According to HSE12s, ScZr₂Ni₂ in P4/mbm has a DOS near E_F (about ±0.2 eV) of 0.811 states/eV per atom.